Calculated properties

Compound & Space group & Case & Theory & Remark & Substitutional energy [eV] \\
\hline
6R-TaS2 & R3m & Mo substituting for Ta (site 1 of 2), 1 in 8 & HSE06+D3(BJ) & - & 1.7 \\
monoclinic ordered Sn₀.₄Ge₀.₆ & No. 5 & indium-on-tin substitution (next to 2 Ge and 2 Sn), 1/12 substitution & PET-OMat-S (machine-learned potential) & - & 0.2 \\
ramsdellite titanium(IV) oxide & - & phosphorus-on-oxygen substitution (site 1 of 2), 1/16 substitution & r2SCAN & - & 6.9 \\
fluorite-type platinum dialuminide & - & bismuth-on-aluminum substitution, 1/16 substitution & r2SCAN & - & 2.0 \\
monoclinic Sn₂PtSe₆ & No. 12 & bismuth-on-selenium substitution (next to 1 Pt and 2 Sn), 1/18 substitution & optB88-vdW & doubtful: it includes the strain energy of another functional's geometry & 1.1 \\
Hf2TaMoSi2 & Pmc21 & Nb substituting for Ta, 1 in 4 & r2SCAN+D3(BJ) & - & 0.0 \\
C15 TaV₂ & - & gold-on-vanadium substitution, 1/16 substitution & HSE06 & doubtful: it includes the strain energy of another functional's geometry & -1.2 \\
monoclinic CaPt₂AuO₆ & No. 12 & nitrogen-on-oxygen substitution (3-fold site), 1/18 substitution & HSE06 & doubtful: it includes the strain energy of another functional's geometry & 1.8 \\
tetragonal PdSi₃P₄ & No. 121 & arsenic-on-silicon substitution (site 1 of 2), 1/12 substitution & rVV10 & doubtful: it includes the strain energy of another functional's geometry & 1.8 \\
hexagonal Mg₄IrPtSn₂ & No. 187 & nickel-on-iridium substitution, 1/4 substitution & HSE06 & doubtful: it includes the strain energy of another functional's geometry & 1.1 \\
trigonal Ga₃AlP₃Sb & No. 156 & zinc-on-aluminum substitution (next to 3 P and 1 Sb), 1/6 substitution & r2SCAN+rVV10 & - & 0.3 \\
ScAg2GaS4 & I-4 & Pb substituting for Ga, 1 in 5 & MACE-MPA-0 (machine-learned potential) & - & 1.3 \\
orthorhombic Sr₂Ag₄SbAs₃ & No. 21 & phosphorus-on-arsenic substitution (8-fold site), 1/9 substitution & PBEsol & - & 0.3 \\
cubic Fe₁₃Ge₃ & No. 221 & manganese-on-germanium substitution, 1/6 substitution & MS1 & doubtful: it includes the strain energy of another functional's geometry & 0.7 \\
trigonal Pt₇Cu₂ & No. 162 & manganese-on-copper substitution, 1/6 substitution & PBEsol & - & -0.8 \\
BaAu2InBi & I-4m2 & Cd substituting for In, 1 in 5 & HSE06 & - & 0.1 \\